Computed values

GGA-PBEsol gives AlB$_4$N$_4$P in R3m a volume of 8 Å3/atom.